Simulation summary

HSE06 hybrid DFT predicts that monoclinic Hf2Ir6Pt3Zr in C2/m (+0.75% biaxial strain in the (001) plane) has a volume of 16 Å³ per atom. DFT (PBEsol) predicts that tetragonal ordered Mg0.25Cd0.75ZnZr in I4mm has a volume of 19 Å³ per atom.